- the reaction SiH2F* → SiH2* + F* on Rh(211): rev-vdW-DF2 (remark: not checked against measurements; a bond is so stretched that an adsorbate may be little more than its pieces) energy of reaction with all species adsorbed separately 0.47 eV
- dissociation step *CHCHCHCCHCH → *CHCHCHC + *C2H2 on the (10-11) facet of Ru: rev-vdW-DF2 (remark: not checked against measurements) energy of reaction with all species adsorbed separately -0.59 eV
- dissociation of adsorbed MoOI3 into adsorbed MoOI2 and I on Mo(321): RPBE//rev-vdW-DF2 (remark: this method puts whole depositions too far uphill; a pose with a barely broken bond is lower; a bond is so stretched that an adsorbate may be little more than its pieces) energy of reaction with all species adsorbed separately -1.04 eV
- amorphous phase of Al2O3, reaction Al-O + HCl → Al-Cl + H-O of one molecule with one Al-O bond, minimum encountered when sampling such bonds: r²SCAN on r²SCAN+rVV10 geometries (remark: the same calculation in r2SCAN+rVV10 missed its lab check on reaction energies; a learned potential made the glass; the search is unsure in glasses with a metal; the attacked bond doesn't fully break) reaction energy ΔE referenced to the isolated molecule and the bare glass, negative if favorable -0.11 eV
- reaction of adsorbed Ti(NH3)Cl2 to give adsorbed Ti(HCl)(NH2)Cl on a slab of TiN(100) terminated by N/Ti: rev-vdW-DF2 (remark: this method puts whole depositions too far uphill) energy of reaction with all species adsorbed separately 1.54 eV
- model SiOCH: methylated a-SiO2, 2.8 Si-CH3 nm⁻², 1.4 OH nm⁻², reaction [C4H10O3P]* + Ru(PhEt)(Et-chd) → [C4H10O3P]Ru(PhEt)* + Et-chd (Ru(PhEt)(Et-chd) = (1-ethyl-1,4-cyclohexadiene)(ethylbenzene)ruthenium) at a full inhibitor layer of butylphosphonic acid (bound by BuPO3H2 + OH* → PC4H10O3* + H2O; 0.7 per nm²), lateral cell area: 1.45 nm²: r²SCAN+rVV10 (remark: not checked against measurements; one patch of a glass that a learned potential made; the slab may have a lower form) reaction energy from the separated reactants to the separated products 2.64 eV
- amorphous Si3N4 with 4.3 NH2 and 4.3 NH per 100 Å² of surface, reaction N-H* + SiH4 → N-SiH3* + H2, lateral cell area: 1.16 nm²: r²SCAN+rVV10 (remark: not checked against measurements; its edge-sharing tetrahedra may be unusually reactive; one patch of a glass that a learned potential made; the slab has a lower form) reaction energy from the separated reactants to the adsorbed products -0.67 eV, reaction energy from the separated reactants to the separated products -0.58 eV, gaseous product desorption energy 0.08 eV
- hydroxylated monoclinic ZrO2(-111) with 4.5 bridging OH nm⁻², reaction C2H3O2* + H2 → AcOH + H* at a full inhibitor layer of acetic acid (bound by AcOH + OH* → C2H3O2* + H2O; 4.5 per nm²), lateral cell area: 1.33 nm²: HSE06-D3(BJ)//r²SCAN+rVV10 (remark: r2SCAN+rVV10 missed its lab check on layers' densities and losses) reaction energy from the separated reactants to the adsorbed products 0.81 eV, reaction energy from the separated reactants to the separated products 2.11 eV, gaseous product desorption energy 1.29 eV
- H-covered 4H-SiC(11-20), reaction H(g) + H* → H2(g) (abstraction by a radical) at a surface Si atom, 1.07 nm² cell: RPBE//r²SCAN+rVV10 (remark: not checked against measurements) reaction energy from separated reactants to separated products -0.88 eV, reaction energy excluding product desorption (separated reactants to adsorbed products) -0.86 eV, ΔE_des of the gaseous product -0.02 eV
- otherwise adsorbate-free Si(001) 2×1 surface with one P atom in the subsurface directly under the adsorption site, reaction SiH2Cl* → SiH2* + Cl* (decomposition of an adsorbed fragment; the group's Cl moves to a surface Si atom that is three or more bonds from its site, and its Si atom bonds to a surface Si atom that is two bonds from its site) at the two atoms of one dimer (Si-SiH2Cl and Si-Cl), 2.36 nm² slab cell: HSE06-D3(BJ)//r²SCAN+rVV10 (remark: not checked against measurements; its electronic state is in doubt) reaction energy for forming the product at the most favorable site found -0.98 eV
- otherwise clean Si0.5Ge0.5(001)-2×1, reaction Cl* + H* → HCl(g) (recombinative desorption) at neighbouring atoms of two dimers in one row (Si-Cl and Si-H), 2.46 nm² slab cell: HSE06-D3(BJ)//r²SCAN+rVV10 (remark: not checked against measurements; one random arrangement of the alloy) reaction energy to the separated products 2.57 eV
- hydrogenated amorphous silicon nitride (SiN:H) with 20% H (modelled as Si44N62H26), reaction Si-H + H2O → Si-OH + H2 of one molecule with one Si-H bond, at one 1.48 Å bond picked as typical, with the attacked Si bonded to H at 1.48, N at 1.73, N at 1.74 and N at 1.81 Å, and the leaving H to 1 Si: PBE0-D3(BJ) on r²SCAN+rVV10 geometries (remark: the same calculation in r2SCAN+rVV10 missed its lab check on reaction energies; the glass is a bond-switching model) ΔE_rxn (vs. free molecule + empty glass, by-product removed to the gas phase, negative = favourable) -0.92 eV
- dissociation of adsorbed Mo(NH)(PF3)2 into adsorbed MoN(PF3)2 and H on Mo/N-terminated β-Mo2N(001): r²SCAN+rVV10//rev-vdW-DF2 (remark: this method puts whole depositions too far uphill) energy of reaction with all species adsorbed separately 0.33 eV
- elementary step *SiI2OC(CH3)(CHC(CH3)(O)) → *SiIOC(CH3)(CHC(CH3)(O)) + *I on the Si termination of PtSi(011) (cell axes b < a < c): optB88-vdW//rev-vdW-DF2 (remark: not checked against measurements) energy of reaction with all species adsorbed separately -0.39 eV
- clean Cu(111) surface, reaction RuO4 → RuO3* + O* at a full inhibitor layer of hexafluoroacetylacetone (enol) (bound by Hhfac → C5HO2F6* + ½ H2; 2.7 per nm²), less one molecule per cell,, lateral cell area: 1.48 nm²: rev-vdW-DF2//r²SCAN+rVV10 (remark: not checked against measurements; the inhibitors move aside, over an unknown barrier) reaction energy from the separated reactants to the adsorbed products -2.12 eV
- reaction TiCpCl* → TiCl* + (Cp)* on Si-terminated TiSi(210) (axes b < c < a): rev-vdW-DF2 (remark: this method puts whole depositions too far uphill) energy of reaction with all species adsorbed separately 1.43 eV